- a-Al2O3 (7.2 OH/nm²), reaction C8H11O3Si* + H* → C8H12O3Si at a full inhibitor layer of trimethoxy(phenyl)silane (bound by SiPh(OMe)3 + H* → SiC8H11O2* + CH4O; 1.8 per nm²), 1.11 nm² cell: ωB97M-V//r2SCAN+rVV10 (remark: r2SCAN+rVV10 missed its lab check on layers' densities and losses; one patch of a glass that a learned potential made; the slab has a lower form) Ea 0.71 eV, reaction energy before product desorption 0.66 eV, reaction energy after desorption of the gaseous product 2.11 eV, desorption energy of the gaseous by-product 1.45 eV
- (2×1)-reconstructed Si(100) with each dimer capped by one NH2 and one H (NH2 groups all on the same side of the row), reaction N-H* + RuO4 → N-RuO3(OH)*, 1.18 nm² cell: HSE06-D3(BJ)//r2SCAN+rVV10 (remark: r2SCAN+rVV10 missed its lab check on barriers; a lower, reacted state exists; an electron probably moves on adsorption; its electronic state is in doubt) activation barrier relative to the adsorbed state 0.95 eV
- pristine TiN(100), reaction [C3H7O]* + Ru(tmm)(CO)3 → [C3H7O]Ru(tmm)(CO)2* + CO (Ru(tmm)(CO)3 = tricarbonyl(trimethylenemethane)ruthenium) at a full inhibitor layer of isopropanol (bound by iPrOH → C3H7O* + ½ H2; 5.0 per nm²), less one molecule per cell,, 1.78 nm² cell: optB88-vdW//r2SCAN+rVV10 (remark: not checked against measurements; from a constrained structure, not a true saddle; its electronic state is in doubt; other bonds change too) activation barrier relative to the adsorbed state 3.80 eV
- a-HfO2 (6.7 OH/nm²), reaction O-H* + Hf(NEtMe)4 → O-Hf(NEtMe)3* + HNEtMe (Hf(NEtMe)4 = tetrakis(ethylmethylamido)hafnium) at a full inhibitor layer of ethanol (bound by EtOH + OH* → C2H5O* + H2O; 5.9 per nm²), less one molecule per cell,, 1.19 nm² cell: ωB97M-V//r2SCAN+rVV10 (remark: not checked against measurements; crowded by its periodic images; one patch of a glass that a learned potential made) activation barrier relative to the adsorbed state 2.23 eV